| crystal | symmetry | system | functional | calculated smallest direct gap [eV] |
|---|---|---|---|---|
| Al2Mg2Se5 | P-3m1, trigonal | sheared by +1.5% between the [1-100] and [0001] axes | r2SCAN+D3(BJ) | 1.883 |